Calculated properties

Q: What does HSE06 ΔSCF on r2SCAN+rVV10 geometries give for a surface Hf atom (bonded to 6 O; 0.8 Å below the adsorbate-free surface's top heavy atom) beside intact adsorbed BF3 on clean (001)-oriented monoclinic HfO2 surface (coverage 0.95 per nm²) (remark: its lab check passed, but had no case like this; the surface is metastable, as it has a lower form; partly dissociated, with a bond stretched by over 18%; its calibration, in a metal, may not carry over; at best metastable, as a reacted form is lower; a bond of the surface opens; less sure for a transition metal in a compound)?
A: The binding energy Eb of the hafnium 4f7/2 level with respect to the vacuum level of the surface without adsorbates (calibrated to one measured line) is 22.18 eV.